HSE06 predicts that substitutional indium on the zinc site in SnZnRh₄Sc₂ (space group No. 166) (1 in 4) has a density of states within about 0.4 eV of the Fermi level of 0.293 states/eV per atom. PBEsol gives a Cu₂NiCo₄(11-20) slab (space group No. 160) (6.1 Å film) a work function of 4.60 eV.